{"formula": "AgCu3", "sg": "Pmmm", "xc": "WC", "near-Fermi-level density of states (DOS, window half-width ≈ 0.2 eV) [states/eV per atom]": 0.308}